## In$_2$AsS (P4/mmm)
r2SCAN results
theoretical E$_{gap}$: 0.00 eV

## FeIr$_3$O$_8$ (iron iridium oxide) (Immm)
r2SCAN results
density ρ: 9.97 g/cm^3
E$_{compound}$ − E$_{competing}$ phases: -1 meV atom⁻¹
cohesion energy: 5.14 eV/atom
D(E$_F$): 0.32 per eV per atom

## Ti$_8$N (titanium nitride) (P$\bar{3}$m1)
r2SCAN results
ΔH$_f$: -0.47 eV/atom

## BaLa2O4 (Pnma)
HSE06 results
theoretical smallest direct gap: 4.59 eV

## BeP$_2$ (beryllium phosphide) (I4$_1$/amd)
HSE06 results
theoretical smallest direct gap: 0.38 eV

## zinc-blende AlP (F$\bar{4}$3m)
HSEsol results
theoretical E$_{gap}$: 2.17 eV
observed: band gap 2.41 eV (zincblende, 300 K, indirect)

## intermetallic Rh$_{31}$Cu (Pm$\bar{3}$m), ISPIN = 1
r2SCAN results
density ρ: 12.35 g/cm^3
cohesion energy: 5.36 eV/atom
D(E$_F$): 1.107 per eV per atom

## intermetallic BaAg$_3$Cd$_2$(30$\bar{3}$1) (P6/mmm)
r2SCAN results
workfunction: 3.23 eV

## raspite (WPbO$_4$)
r2SCAN results
magnetic moment: 0.00 μ_B/atom

## Hg$_2$Ge$_2$As$_3$P (C2)
r2SCAN results
ΔH$_f$: 0.00 eV/atom

## SnC$_6$P$_2$H$_{18}$Cl$_4$(102) (P2$_1$/c)
r2SCAN+rVV10 results
surface energy γ: 0.15 J m-2

## Ta2AlC MAX phase (P63/mmc), (0001) surface
the study of adsorption in BEEF-vdW (on RPBE's structures) results
BEEF-vdW ensemble uncertainty in the H adsorption energy: 0.08 eV

## Ba3SiS5 (Pnma)
DD-r2SCANH with spin-orbit coupling results
theoretical E$_{gap}$: 4.49 eV

## intermetallic BaAg$_2$(10$\bar{1}$1) (P6/mmm)
r2SCAN results
surface energy γ: 0.52 J m-2

## PbGe$_3$Se$_4$ (Pm)
r2SCAN results
ΔH$_f$: -0.30 eV/atom

## C$_6$N$_4$ (P2$_1$/c), $\mathrm{H_{i}}$ defect
r2SCAN+rVV10, against HSE06's band edges results
depth of the defect's deepest level from the nearer band edge: 0.81 eV
donor ionisation energy (E$_C$ − E$_D$): 0.81 eV
acceptor ionisation energy (E$_A$ − E$_V$): 2.95 eV
H⁺ interstitial formation energy at the valence band edge: -1.18 eV

## BaPd$_2$S$_4$ (barium palladium sulfide) (P2$_1$/m)
r2SCAN results
volume per atom: 22.5 A^3/atom

## YCuTe$_2$ (yttrium copper telluride) (P2/m)
r2SCAN results
incompressibility: 47 GPa

## Ti$_{16}$N (titanium nitride) (P$\bar{3}$m1), ISPIN = 1
r2SCAN results
density ρ: 4.61 g/cm^3
cohesion energy: 4.93 eV/atom
D(E$_F$): 0.697 per eV per atom

## Y$_6$WO$_{12}$ (yttrium tungsten oxide) (R$\bar{3}$)
r2SCAN results
self-trapped electron level depth: 1.84 eV
stabilization energy due to electron self-trapping: 0.87 eV
E$_{CBM}$ − E$_{level}$ for an electron self-trapped on yttrium: 0.00 eV

## CuMgInTe3 (I-42d)
r2SCAN+rVV10 results
volume per atom: 31.0 A^3/atom

## CaFeO$_5$As(012) (P2$_1$2$_1$2$_1$)
r2SCAN+U results
remark: may be polar
surface energy γ: 0.81 J m-2

## β-TaON (P21/c)
HSE06 results
ε(0): 23.5

## Sc$_2$PtGe (scandium platinum germanide) (P2$_1$/m)
r2SCAN results
modulus of elasticity in shear: 56 GPa
Young's modulus: 144 GPa

## BaSb$_2$F$_{12}$ (P$\bar{1}$)
HSE06 results
theoretical E$_{gap}$: 7.38 eV

## SbAs$_3$Te$_6$(201) (P2$_1$/m)
r2SCAN+rVV10 results
surface energy γ: 0.21 J m-2

## fergusonite NbHoO$_4$
r2SCAN results
elongation of the crystal's equilibrium form: 1.081
flatness of the equilibrium crystal shape: 1.35
fractional area of the dominant set of symmetry-equivalent faces on the Wulff polyhedron: 29 %
mean specific surface energy of the Wulff polyhedron: 1.12 J m-2
ΔE$_f$ (5 nm particle): -3.382 eV/atom
particle sphericity from the Wulff construction: 0.91

## orthorhombic perovskite CoDyO$_3$
HSE06 results
remark: 4f levels left out
theoretical E$_{gap}$: 3.15 eV

## intermetallic Ni$_2$Os (Immm)
r2SCAN results
density ρ: 14.52 g/cm^3
E$_{compound}$ − E$_{competing}$ phases: 171 meV atom⁻¹
cohesion energy: 5.64 eV/atom
D(E$_F$): 1.02 per eV per atom

## intermetallic Ta$_2$NiRh$_5$ (Pbam)
r2SCAN results
density ρ: 13.80 g/cm^3
E$_{compound}$ − E$_{competing}$ phases: 6 meV atom⁻¹
cohesion energy: 6.54 eV/atom
D(E$_F$): 0.65 per eV per atom

## PbSnTe$_2$ (lead tin telluride) (R$\bar{3}$m), (10$\bar{1}$4) facet
r2SCAN+rVV10 results
remark: about 0.5 eV less on a face of like energy
electron affinity (semilocal DFT): 3.86 eV
E$_{vac}$ − E$_{VBM}$ (semilocal DFT): 4.40 eV

## MgAg$_2$SiTe$_4$ (I$\bar{4}$2m)
r2SCAN+rVV10 results
volume per atom: 30.8 A^3/atom